Simulation summary

r²SCAN+rVV10 predicts that NaIn$_{2}$S$_{3}$ (P$\bar{3}$m1) has a density of 4.60 g/cm³, an energy above competing phases of 52 meV/atom, a cohesive energy of 3.54 eV/atom and a states at Fermi level of 0.19 per eV per atom.
DFT (r2SCAN) predicts that Ca$_{3}$IrC$_{4}$ (C2/m) (ISPIN = 1) has a density of 4.64 g/cm³, a cohesive energy of 5.77 eV/atom and a states at Fermi level of 0.24 per eV per atom.
r²SCAN+rVV10 gives Rb$_{4}$AuCl$_{3}$ (P4/mmm) a density of 4.41 g/cm³, an energy above competing phases of 19 meV/atom and a cohesive energy of 3.14 eV/atom.
r²SCAN+rVV10 predicts that TlAcTe$_{2}$ (R$\bar{3}$m) has a density of 7.18 g/cm³, an energy above competing phases of 23 meV/atom and a cohesive energy of 4.13 eV/atom.
DFT (r2SCAN) predicts that Ni$_{3}$Sb (P6$_{3}$/mmc) has a density of 9.84 g/cm³, a cohesive energy of 4.21 eV/atom and a states at Fermi level of 0.805 per eV per atom.
DFT (r2SCAN) predicts that AlGeVO$_{6}$ (C2) has a density of 2.53 g/cm³ and a cohesive energy of 5.68 eV/atom.
DFT (r2SCAN) predicts that Ce$_{2}$RuN$_{3}$ (Immm) has a density of 8.43 g/cm³, an energy above competing phases of -81 meV/atom, a cohesive energy of 6.08 eV/atom and a states at Fermi level of 0.58 per eV per atom.
DFT (r2SCAN) predicts that KNaB$_{2}$O$_{4}$ (R32) has a density of 2.42 g/cm³, an energy above competing phases of 31 meV/atom and a cohesive energy of 5.63 eV/atom.
DFT (r2SCAN) predicts that BaTeO$_{3}$ (R3m) has a density of 5.92 g/cm³ and a cohesive energy of 4.55 eV/atom.
r²SCAN+rVV10 gives SrPtH (P6$_{3}$/mmc) a density of 8.46 g/cm³ and a cohesive energy of 3.87 eV/atom.
DFT (PBEsol) gives LaAlSi2 (P-3m1) a density of 4.37 g/cm³ and a states at Fermi level of 0.30 per eV per atom.
r²SCAN+rVV10 gives Ag3GaBr4 (Pm-3m) a density of 5.98 g/cm³, an energy above competing phases of 161 meV/atom, a cohesive energy of 2.72 eV/atom and a states at Fermi level of 0.03 per eV per atom.